| Crystal | Symmetry | System | Method | Remark | Result | experiment |
|---|---|---|---|---|---|---|
| L12 NbZn3 | Pm-3m | - | r²SCAN | - | density 8.082 g/cm³; mean distance to the nearest neighbour 2.759 Å; lattice constant a 3.902 Å; mean distance from the Zn site to its 12 nearest neighbours 2.759 Å | a = 3.934 Å (cubic, ordered Cu3Au-type arrangement, X-ray powder diffraction) |
| cubic Cu₃AsS₄ | P4̄3m | (111) plane strained biaxially by +3% | GGA-PBEsol | - | lowest optical phonon at the zone centre (negative if imaginary) 78.40 cm⁻¹ | - |
| rhombohedral Na₂HfSeO₆ | R3̄ | - | GGA-PBEsol | - | elastic Debye temperature 569.1 K | - |
| trigonal Mg₂HgZn₅Se₈ | P3m1 | uniaxial strain ∥ [112̄0]: +3%, transverse dimensions constant | r²SCAN | without LO-TO splitting | top optical phonon 325 cm-1 | - |
| Ru2Pt3Ag | P4/mmm | - | GGA-PBEsol | - | bulk modulus 255 GPa | - |
| tetragonal TaNi₂Cu | I4/mmm | - | r²SCAN | - | volume 12 Å³/atom | - |
| LaHTe2 | P21/m | - | HSE12s | - | calculated smallest direct gap 1.918 eV | - |
| orthorhombic SrMgZn₂F₈ | Cmmm | (001) plane strained biaxially by +0.8% | PET-MAD-S 1.6 (machine-learned potential) | - | volume 13 Å³/atom | - |
| rhombohedral HfZrSnSe₆ | R3 | - | r²SCAN+D3(BJ) | - | volume 26 Å³/atom | - |
| rhombohedral Zr₂NbMoC₃ | R3m | cell parameters taken from Ta₂NbMoC₃ | LDA (VWN) | - | density of states within about 0.2 eV of the Fermi level 0.438 states/eV per atom | - |
| rhombohedral KSr₂O₆I | R3̄ | (112̄0) plane strained biaxially by +1.5% | r²SCAN | doubtful: the cells may differ in a second way, such as a distortion that only some of them made, so their differences needn't come from the stated change | calculated band gap 3.5 eV | - |
| kesterite Cu₂ZnGeTe₄ | - | - | GGA-PBEsol | - | lowest optical phonon at the zone centre (negative if imaginary) 53.03 cm⁻¹ | - |